Simulation summary

Compound & Space group & Case & experimental value & Method & Remark & Result \\
\hline
rhombohedral CoPt$_2$Al$_4$ & R$\bar{3}$m, no. 166 & - & - & PET-OMat-S (machine-learned potential) & without LO-TO splitting & highest zone-center phonon 334 cm⁻¹ \\
stannite-type Cu$_2$CdSnS$_4$ & - & Cu-site Au, 1 of 8 replaced & undoped Cu2CdSnS4 (tetragonal, I-42m): band gap 1.4 eV & HSE06 hybrid DFT & - & calculated widest gap near the Fermi level 1.219 eV; calculated gap between filled and empty levels 1.219 eV \\
rhombohedral BaTl$_2$Cr$_2$O$_8$ & R$\bar{3}$m, no. 166 & - & - & r2SCAN meta-GGA & - & calculated widest gap near the Fermi level 2.733 eV; calculated gap between filled and empty levels 2.733 eV \\
SrSnS2 & P21/m & - & - & HSE12s & - & calculated smallest direct gap 0.869 eV \\
Heusler NbCo2Al & Fm-3m & Sc substituting for Nb, 1 in 8 & - & DFT (PBEsol) & - & density of states within about 0.4 eV of the Fermi level 0.528 states/eV per atom; spin polarisation near the Fermi level 30.82 %; net spin moment of the cell 13.96 μB; largest spin moment on one atom 0.956 μB \\
CaTi2Ir3 & P4/mmm & - & - & r²SCAN+SOC & - & calculated band gap 0.00 eV \\
triclinic La$_3$Au$_8$In$_3$ & P$\bar{1}$, no. 2 & neutral vacant Au site (5-fold site), supercell of 28 atoms & - & DFT (PBEsol) & - & mean outward shift of the defect site's first shell of neighbours -0.393 Å; largest shift of a host atom 1.394 Å \\
orthorhombic BaAg$_4$ & Fmmm, no. 69 & - & - & MACE-MPA-0 (machine-learned potential) & - & volume 26.1 Å³ per atom \\
orthorhombic Ca$_3$Pt$_3$Ni$_2$PdGe$_6$ & F222, no. 22 & - & - & DFT (PBEsol) & - & density of states within about 0.4 eV of the Fermi level 0.547 states/eV per atom; shear modulus (Hill average) 30.87 GPa; Young's modulus (Hill average) 84.22 GPa; highest zone-centre vibration of the computed cell 245.9 cm⁻¹; energy of mixing from CaPtPdGe2 and CaPtNiGe2 in the I-4m2 structure -7.19 meV/atom; Poisson's ratio (Hill average) 0.364 \\
cubic Zr$_4$Ru$_7$Ge$_6$ & Im$\bar{3}$m, no. 229 & Ge-site Si, 1 of 12 replaced & - & r2SCAN meta-GGA & - & density of states within about 0.4 eV of the Fermi level 0.502 states/eV per atom \\
tetragonal Ag$_3$AuGeSb$_3$ & P4/mmm, no. 123 & - & - & PET-OMat-S (machine-learned potential) & - & highest zone-centre vibration of the computed cell 139.4 cm⁻¹ \\
orthorhombic Ga$_2$B$_3$P$_5$ & Imm2, no. 44 & P-site Si (next to 1 B), 1 of 15 replaced & - & SevenNet-l3i5 (machine-learned potential) & - & substitution energy 0.76 eV \\
monoclinic RhPd$_3$Ge$_4$ & Pm, no. 6 & neutral interstitial Pd, supercell of 32 atoms & - & DFT (PBEsol) & - & density of states within about 0.4 eV of the Fermi level 0.272 states/eV per atom \\
tetragonal Ca$_2$YZn$_3$ & P4/mmm, no. 123 & - & - & r2SCAN meta-GGA & - & density of states within about 0.2 eV of the Fermi level 0.618 states/eV per atom \\
Mg2HgZn2Se5 & I-4m2 & (100) surface, 4.1 Å film & - & HSE06 hybrid DFT & - & mean distance to the nearest neighbour 2.443 Å; distance between the film's outermost nuclei 2.964 Å; shortest distance between two atoms 2.373 Å \\
AlIn3O6 & Imm2 & - & - & r²SCAN+D3(BJ) & - & electron effective mass 0.23 electron masses \\
Hf4SnSe9Te & Cm & sheet, 2 layers & - & optPBE-vdW & - & ionization energy 5.54 eV \\
monoclinic CaSc$_4$Se$_5$ & C2/m, no. 12 & Sc-site Y (site 1 of 2), 1 of 12 replaced & - & BEEF-vdW & - & density of states within about 0.4 eV of the Fermi level 0.513 states/eV per atom \\
wurtzite BeO & - & Be-site In, 1 of 18 replaced & - & DFT-LDA & doubtful & net spin moment of the cell 0.250 μB; largest spin moment on one atom 0.055 μB \\
hexagonal ZrTe$_2$ & P6$_3$mc, no. 186 & - & - & r²SCAN+D3(BJ) & - & lattice constant a 3.984 Å; lattice constant c 13.75 Å \\
(0001)-oriented rhombohedral V$_2$WMo$_2$ surface & R$\bar{3}$m, no. 166 & 13.3 Å slab & - & MACE-MPA-0 (machine-learned potential) & - & surface energy 3.36 J/m² \\
Nb2VAu2 & I4/mmm & Mo substituting for V, 1 in 5 & - & r2SCAN meta-GGA & - & density of states within about 0.4 eV of the Fermi level 0.658 states/eV per atom \\
Y3Zr2N4 & P-3m1 & - & - & HSE06 hybrid DFT & - & density of states within about 0.4 eV of the Fermi level 0.312 states/eV per atom \\
(110)-oriented tetragonal AgZnTe$_2$ surface & I$\bar{4}$2d, no. 122 & 8.8 Å slab & - & PET-OMat-S (machine-learned potential) & - & surface energy 0.24 J/m² \\